Computed values

Task: estimate the DD-r2SCAN result for an O interstitial (O<sub>i</sub>) in HfZrO<sub>4</sub> [Pc, no. 7] (net spin 0 μB at charge +2 and 1 μB at charge +1, in a metastable form at charge +2) (remark: one charge is never the lowest (negative U); the host also self-traps holes; such values missed their lab check).
Answer: vertical hole photoionization energy of the defect in charge state +2 4.93 eV

Q: What does HISS give for Fe on Zr's site in monoclinic ZrO2 [P21/c] (net spin 6 μB at charge +2 and 5 μB at charge +1) (remark: the host also self-traps holes; such values missed their lab check)?
A: The vertical hole photoionization energy of the defect in charge state +2 is 2.27 eV.

Q: What does HSE06 give for the Zn–H complex (Zn<sub>Ga</sub>–H<sub>i</sub>) in β-Ga<sub>2</sub>O<sub>3</sub> (on the Ga site with 4 O neighbours at a mean 1.84 Å, net spin 1 μB at charge +1 and 0 μB at charge 0) (remark: the host also self-traps holes; such energies were too low in their lab check)?
A: The vertical hole photoionization energy of the defect in charge state +1 is 2.00 eV.

Task: estimate the HSE06 result for N substituting for O (N<sub>O</sub>) in anatase TiO<sub>2</sub> (net spin 1 μB at charge +2 and 0 μB at charge +1, in a metastable form at charge +2) (remark: one charge is never the lowest (negative U); such energies were too low in their lab check).
Answer: vertical electron photoionization energy of the defect in charge state +1 2.54 eV

Q: What does HISS give for Sb substituting for Ga (Sb<sub>Ga</sub>) in zinc-blende GaP [F-43m, no. 216] (net spin 0 μB at charge 0 and 1 μB at charge -1) (remark: such values missed their lab check)?
A: The vertical electron photoionization energy of the defect in charge state -1 is 0.48 eV and the vertical optical emission energy, defect to valence band, charge -1 before capture is 2.06 eV.

Q: What does DD-r2SCAN give for Zn substituting for Y (Zn<sub>Y</sub>) in cubic Y<sub>2</sub>O<sub>3</sub> [Ia-3, no. 206] (on the Y site with 6 O neighbours at a mean 2.28 Å, net spin 3 μB at charge +2 and 2 μB at charge +1, in a metastable form at charge +2) (remark: the same atoms are lower as another defect; the host also self-traps holes; such values missed their lab check)?
A: The vertical hole photoionization energy of the defect in charge state +2 is 2.15 eV.

Q: What does r²SCAN give for C substituting for O (C<sub>O</sub>) in hexagonal La<sub>2</sub>O<sub>3</sub> (net spin 1 μB at charge +3 and 2 μB at charge +2, in a metastable form at charge +2) (remark: one charge is never the lowest (negative U); such energies were too low in their lab check)?
A: The vertical electron photoionization energy of the defect in charge state +2 is 2.00 eV.